Calculated properties

According to HSE06 ΔSCF on r2SCAN+rVV10 geometries, a C atom (in C3H9Si; bonded to 3 H and Si; one of 3 alike) of reacted SiMe3F (split into C3H9Si (on O) and F (on Zr)) on bare monoclinic ZrO2(-111) (coverage 0.75 per nm²) (remark: not checked against measurements; other products may be lower) has a core-level C 1s binding-energy shift (relative to C bonded to 3 H and Si in gaseous SiMe3F) of -0.92 eV.